First-principles data

DFT (LDA) run on rhombohedral yttrium copper telluride (YCu₃Te₃) (R-3, #148) (remark: doubtful: it includes the strain energy of another functional's geometry) finished: formation energy per atom = -0.50 eV per atom